Calculated properties

Task: estimate the LDA result for an 8-monolayer-thick WSe$_2$ film with AbA BcB CaC AbA BcB CaC AbA BcB stacking order (sites lettered from the bottom, anions in capitals) (remark: not checked against measurements; the LDA lacks long-range dispersion).
Answer: interlayer binding energy (per interface) 12.44 meV/Å²

Task: estimate the optB86b-vdW result for the PtSe$_2$/Ga$_2$Se$_3$ heterobilayer with polar α-In$_2$Se$_3$-type Ga$_2$Se$_3$ (1×1 on 1×1 cells, the polar layer strained to fit, the polar layer's dipole away from PtSe2, which lies on its sixfold side) (remark: not checked against measurements).
Answer: interlayer binding energy 22.76 meV/Å², interlayer spacing between the facing atomic planes 2.900 Å and electrostatic potential step (vacuum above minus below) -1.255 V

Q: What does rev-vdW-DF2 give for untwisted (0°) bilayer InSe under in-plane interlayer translation from AbbA BccB to AbbA CaaC (at -4% biaxial strain, sites lettered from the bottom, anions in capitals) (remark: not checked against measurements; sensitive to the choice of valence shells)?
A: The interlayer binding energy is 16.17 meV/Å², the sliding barrier is 15.27 meV per unit cell, the sliding barrier per area is 1.175 meV/Å² and the peak interlayer shear stress is 265 MPa.

Q: What does LDA give for 5-layer WS$_2$ with AbA BcB AbA BcB AbA stacking (sites lettered from the bottom, anions in capitals) (remark: not checked against measurements; the LDA lacks long-range dispersion)?
A: The interlayer binding energy (per interface) is 12.10 meV/Å².

Q: What does LDA give for a 5-layer stack of BN in Ab Ca Bc Ca Ab stacking (sites lettered from the bottom, anions in capitals) (remark: not checked against measurements; the LDA lacks long-range dispersion)?
A: The interlayer binding energy (per interface) is 10.29 meV/Å².

Q: What does optB86b-vdW give for an antiparallel bilayer of ZrS2 on H-MoTe2 sliding from AbA BaC to AbA CbA stacking (sites lettered from the bottom, anions in capitals, strained to a common lattice) (remark: not checked against measurements; rough, as the gap is nearly or fully closed; sensitive to the choice of valence shells)?
A: The interlayer binding energy (in AbA CbA stacking) is 25.29 meV/Å², the sliding barrier (out of AbA CbA stacking) is 28.96 meV per unit cell, the sliding barrier per area (out of AbA CbA stacking) is 2.608 meV/Å², the sliding barrier (out of AbA BaC stacking) is 7.55 meV per unit cell and the peak interlayer shear stress (out of AbA CbA stacking) is 552 MPa.

Task: estimate the LDA result for a 3-layer stack of GaS in AbbA BccB AbbA stacking (sites lettered from the bottom, anions in capitals) (remark: not checked against measurements; the LDA lacks long-range dispersion).
Answer: interlayer binding energy (per interface) 8.47 meV/Å²

Task: estimate the LDA result for a 5-layer stack of H-MoTe2 in AbA CaC AbA CaC AbA stacking (sites lettered from the bottom, anions in capitals) (remark: not checked against measurements; the LDA lacks long-range dispersion).
Answer: interlayer binding energy (per interface) 13.60 meV/Å²

Task: estimate the optB86b-vdW result for R-stacked bilayer MoS$_2$ sliding from the AbA BcB to the AbA CaC configuration (sites lettered from the bottom, anions in capitals) (remark: not checked against measurements; sensitive to the choice of valence shells).
Answer: interlayer binding energy 25.02 meV/Å², sliding barrier 15.43 meV per unit cell, sliding barrier per area 1.783 meV/Å² and peak interlayer shear stress 495 MPa

Task: estimate the LDA result for bilayer α-In$_2$Se$_3$ (tetrahedral sides facing away from each other) sliding from AbBcA BaCcB to AbBcA CbAaC stacking (at -1% biaxial strain, sites lettered from the bottom, anions in capitals) (remark: not checked against measurements; a layer's own planes slip at some shifts, so it may keep its form only by symmetry; the LDA lacks long-range dispersion).
Answer: interlayer binding energy 11.28 meV/Å²

Task: estimate the optB86b-vdW result for a bilayer of H-WSTe (S-W-Te from the bottom) on MoSe2 sliding from AbA BaB to AbA CbC stacking (sites lettered from the bottom, anions in capitals, strained to a common lattice) (remark: not checked against measurements; sensitive to the choice of valence shells).
Answer: interlayer binding energy (in AbA BaB stacking) 24.85 meV/Å², sliding barrier (out of AbA BaB stacking) 19.58 meV per unit cell, sliding barrier per area (out of AbA BaB stacking) 2.054 meV/Å², sliding barrier (out of AbA CbC stacking) 9.36 meV per unit cell and peak interlayer shear stress (out of AbA BaB stacking) 470 MPa

Task: estimate the optB86b-vdW result for an antiparallel-stacked HfSe$_2$ bilayer (interlayer sliding, AbC AcB → AbC BaC) (at +4% biaxial strain, sites lettered from the bottom, anions in capitals) (remark: not checked against measurements; sensitive to the choice of valence shells).
Answer: interlayer binding energy 19.54 meV/Å², sliding barrier 14.13 meV per unit cell, sliding barrier per area 1.085 meV/Å² and peak interlayer shear stress 244 MPa

Q: What does r2SCAN+rVV10 give for a 4-layer stack of MoSe2 in AbA CaC AcA CaC stacking (sites lettered from the bottom, anions in capitals) (remark: not checked against measurements)?
A: The interlayer binding energy (per interface) is 21.99 meV/Å², the electrostatic potential step (vacuum above minus below) is 48.8 mV and the out-of-plane 2D polarization (positive upward) is 0.432 pC/m.